DFT results

YCuOSe [#129] / N12 / Debye temperature ΘD from the average sound velocity 342.2 K